First-principles data

[MS-B86bl] Rh3In2S2 shandite: computed energy band gap = 0.00 eV
[GW (G₀W₀@r2SCAN)] Ti2Ni2InSb (I-42d): computed energy band gap = 0.84 eV
[HISS+SOC] cubic Tl3OI (Pm-3m, #221) (remark: doubtful: so small a gap may close between the k-points): computed energy band gap = 0.06 eV
[HSE03] rhombohedral Ca2Mg3Ga (R-3m, #166): computed energy band gap = 0.00 eV
[AM05] tetragonal Sr2Ag2SeTeF2 (P4mm, #99): computed energy band gap = 1.17 eV
[HISS] cubic Pd7Cd (Fm-3m, #225), uniaxially strained by +1.2% along [110]: computed energy band gap = 0.00 eV
[GW (G₀W₀@PBE)] Al4AsSb3 (P3m1): computed energy band gap = 0.98 eV
[QSGW] pyrite platinum pernitride: computed energy band gap = 2.34 eV